compound; space group; theory; cell volume per atom [Å3/atom]
barium yttrium sulfide (BaY2S4); Pnma; r2SCAN+rVV10; 25.5
dihafnium selenide; P63/mmc; DFT (r2SCAN); 20.9